Calculated properties

formula & space group & theory & permittivity at 633 nm (ε1) & permittivity at 633 nm (ε2) \\
\hline
Ti$_{2}$NiCu$_{3}$ & Fddd, #70 & r2SCAN & 4.0 & 21 \\
YTi$_{4}$Co$_{5}$ & P4/mmm, #123 & r2SCAN & 12 & 21 \\
Ca$_{2}$ZrPt$_{3}$Ge$_{4}$ & P-4m2, #115 & r2SCAN & 1.8 & 20 \\
Hf$_{4}$MoC$_{3}$N$_{2}$ & R-3m, #166 & r2SCAN & -6.8 & 10 \\
NbFe$_{2}$Pt & P4/mmm, #123 & r2SCAN & 13 & 41 \\
Rh$_{3}$AuGa$_{2}$ & P4/mmm, #123 & r2SCAN & 0.23 & 19 \\
Sr$_{4}$LaSe$_{5}$ & I4/mmm, #139 & r2SCAN+rVV10 & 3.2 & 0.60 \\
LaYMgZn & F-43m & r2SCAN & -2.3 & 20 \\
YbGa$_{4}$Ge$_{2}$ & I4cm, #108 & r2SCAN & -1.8 & 31 \\
Sc4As3P & Cmmm & r2SCAN & 8.4 & 14 \\
Pd$_{8}$Zn$_{2}$Se & Immm, #71 & r2SCAN & -4.2 & 22 \\
Ni$_{6}$ZnAl$_{5}$ & Cmmm, #65 & r2SCAN & -1.5 & 7.4 \\
YPdPtIn & P-6m2, #187 & r2SCAN & -4.0 & 9.2 \\
La$_{2}$MgAlO$_{6}$ & R-3, #148 & r2SCAN & 1.8 & 0.64 \\
SrAg$_{6}$Ga$_{4}$ & P-6m2, #187 & r2SCAN & -16 & 14 \\
Ca$_{2}$Pt$_{4}$Ge$_{3}$P & P-4m2, #115 & r2SCAN & -7.7 & 13 \\